First-principles data

## barium magnesium carbide (BaMgC) in P4/nmm, no. 129
r2SCAN results
remark: the magnetic order is undecided
total magnetic moment per atom: 0.18 μ_B/atom

## Mg3V7C8 in I4/m
r2SCAN results
total magnetic moment per atom: 0.00 μ_B/atom

## BiPdO4 in Cmmm
r2SCAN results
total magnetic moment per atom: 0.00 μ_B/atom

## Hf8Ti16O47Te in Cm, no. 8
r2SCAN results
total magnetic moment per atom: 0.00 μ_B/atom

## cobalt nickel arsenide (CoNi3As4) in Pmma, no. 51
r2SCAN results
total magnetic moment per atom: 0.00 μ_B/atom

## HfZrGe2O8 in I-4, no. 82
PBEsol results
total magnetic moment per atom: 0.00 μ_B/atom

## Tl2TeO3 in Pban, no. 50
r2SCAN results
total magnetic moment per atom: 0.00 μ_B/atom

## Cs2Ta2Te3S3 in C2
r2SCAN+rVV10 results
total magnetic moment per atom: 0.00 μ_B/atom

## terbium magnesium aluminum telluride (TbMgAlTe4) in Pnma, no. 62
r2SCAN+rVV10 results
remark: 4f moments left out
total magnetic moment per atom: 0.00 μ_B/atom

## Ga7AlAs8 in F-43m
r2SCAN+rVV10 results
total magnetic moment per atom: 0.00 μ_B/atom

## scandium tungsten nitride (ScWN) in P4/nmm, no. 129
r2SCAN results
total magnetic moment per atom: 0.00 μ_B/atom

## Ag2Te2S in C2/m, no. 12
r2SCAN+rVV10 results
total magnetic moment per atom: 0.00 μ_B/atom

## LiSc2(SH)S3 in Pm, no. 6
r2SCAN results
total magnetic moment per atom: 0.00 μ_B/atom

## MoSn15Ge31Si16As in P1
r2SCAN results
remark: the magnetic order is undecided
total magnetic moment per atom: 0.02 μ_B/atom

## Cu3Ga3Al2(NH3)2Se9 in C2, no. 5
rev-vdW-DF2 results
total magnetic moment per atom: 0.00 μ_B/atom

## lithium magnesium rhodium fluoride (LiMg4RhF12) in Cmm2, no. 35
r2SCAN results
total magnetic moment per atom: 0.00 μ_B/atom

## Ga2SnBi2 intermetallic in I4/mmm, no. 139
r2SCAN+rVV10 results
total magnetic moment per atom: 0.00 μ_B/atom

## copper chromium nitride (CuCr2N3) in R-3m, no. 166
r2SCAN results
total magnetic moment per atom: 0.67 μ_B/atom

## PbCu6MnW8O32 in C2, no. 5
r2SCAN+U results
remark: the magnetic order is undecided
total magnetic moment per atom: 0.00 μ_B/atom

## titanium tantalum boride (Ti2TaB6) in P6/mmm, no. 191
r2SCAN results
total magnetic moment per atom: 0.00 μ_B/atom

## Li2VO3(OH) in P2_1, no. 4
r2SCAN+D4 results
total magnetic moment per atom: 0.00 μ_B/atom

## CsSc12Te15 in P-62m
r2SCAN+rVV10 results
total magnetic moment per atom: 0.00 μ_B/atom

## thallium hafnium selenide (TlHf2Se4) in Cmcm, no. 63
r2SCAN+rVV10 results
total magnetic moment per atom: 0.00 μ_B/atom

## CaSc7V7O28(SO4) in Fmm2
HSE06 results
total magnetic moment per atom: 0.00 μ_B/atom

## rutile-type SiO2
r2SCAN0 results
total magnetic moment per atom: 0.00 μ_B/atom

## LiSrCo25Ni15Al4B12 in R3m, no. 160
r2SCAN results
total magnetic moment per atom: 0.66 μ_B/atom

## TiRu4Ga5 intermetallic in Cmmm, no. 65
r2SCAN results
total magnetic moment per atom: 0.00 μ_B/atom

## CaRh(OH)Te2 in R3m
r2SCAN+rVV10 results
total magnetic moment per atom: 0.00 μ_B/atom

## tantalum nickel telluride (TaNi5Te2) in I4/mmm, no. 139
r2SCAN results
total magnetic moment per atom: 0.00 μ_B/atom

## LiCu2PS4 in I-42m, no. 121
HSE06 results
total magnetic moment per atom: 0.00 μ_B/atom

## TlAlS2 in I4/mcm
r2SCAN results
total magnetic moment per atom: 0.00 μ_B/atom

## aluminum arsenide (AlAs) in P4_2/mnm, no. 136
r2SCAN+rVV10 results
total magnetic moment per atom: 0.00 μ_B/atom